DFT results

crystal, symmetry, theory, formation energy from the elements [eV atom⁻¹]
monoclinic HfIn6La2Zn3, No. 12, SOGGA, -0.30